* O-vacancy–2H complex near the interface of an Al2O3 overlayer on GaN(0001), interface 1 between GaN (Ga face, (0001)) and amorphous Al2O3, 4.8 Å into the Al2O3: r²SCAN (remark: one site in one model; this method missed its lab check) O–H interatomic distance, q = +2 0.973 Å, harmonic O-H stretch wavenumber, charge state +2 3444 cm-1, anharmonic O–H stretch-mode frequency at charge state +2 3142 cm-1, harmonic vibrational frequency of the O-D stretch, charge +2 2507 cm-1, anharmonic O-D stretching frequency, charge state +2 2348 cm-1
* near-interface Mg_Ga plus H in an a-SiO2/a-InGaZnO4 stack, depth in a-InGaZnO4 = 2.7 Å, relative to interface 1: r²SCAN (remark: one site in one model; this method missed its lab check) O–H interatomic distance, q = 0 0.978 Å, harmonic O-H stretch wavenumber, charge state 0 3479 cm-1, anharmonic O–H stretch-mode frequency at charge state 0 3227 cm-1, harmonic vibrational frequency of the O-D stretch, charge 0 2533 cm-1, anharmonic O-D stretching frequency, charge state 0 2400 cm-1